DFT results

Si6CGe5 (Cm) by PBE → mean distance from Ge to its nearest neighbour 2.335 Å